r²SCAN ΔSCF on r²SCAN+rVV10 geometries predicts that an O atom (in C10H10O3Y; bonded to 2 O) of the adsorbed product of the step O-Y(C5H5)2* + O3 → O-Y(C5H5)(C5H5O3)* (earlier: YCp3 binds at O-H and loses Cp as CpH) on low-cristobalite SiO₂ (101) facet terminated by single silanols at 4.9/nm² (coverage 0.61 × 10¹⁴ cm⁻²) (remark: its lab check passed, but had no case like this; the product may have lower forms) has an initial-state part of the O 1s shift (relative to the substrate's own line) of 2.66 eV.
r²SCAN ΔSCF gives the oxygen-hafnium pair (Oᵢ–Hf_{Zr}) in baddeleyite (ZrO₂) (charge +2, atom: O with 2 O at 1.47 to 1.50 Å and 2 Zr at 2.29 to 2.60 Å, part of the defect) (remark: such values missed their lab check) an initial-state part of the O 1s shift (relative to the mean over O's sites in the perfect crystal) of 6.01 eV.
PBEsol ΔSCF on HSE06 geometries gives an O atom (bonded to 2 Si at 1.62 to 1.64 Å with an angle of 144°; 4.1 Å from the defect's centre; 0.6 Å into the amorphous SiO2 from the interface) at a Si vacancy with added H (charge 0; spin moment 1 μB; 3.0 Å into the Si from the interface) in a stack of model 3 of the SiO₂/Si(001) interface (remark: atoms' shifts narrowly missed their lab check; one small model of the interface; atoms move off their sites) an initial-state part of the O 1s shift (relative to the mean line inside the amorphous SiO2 without the defect) of 0.13 eV and a final-state (screening) part of the O 1s shift (relative to the mean line inside the amorphous SiO2 without the defect) of -0.96 eV.
PBEsol ΔSCF on HSE06 geometries gives an O atom (bonded to 2 Si at 1.61 to 1.64 Å with an angle of 159°; 3.1 Å from the defect's centre; 0.7 Å into the amorphous SiO2 from the interface) at a Si dangling bond (backed by two Si and one Ge) (charge 0; spin moment 1 μB; 0.7 Å into the Si0.75Ge0.25 from the interface) in a stack of nitrided SiO₂ on Si₀.₇₅Ge₀.₂₅(110) pseudomorphically strained to Si (remark: atoms' shifts narrowly missed their lab check; one small model of the interface) an initial-state part of the O 1s shift (relative to the same atom without the defect) of -0.02 eV and a final-state (screening) part of the O 1s shift (relative to the same atom without the defect) of -0.02 eV.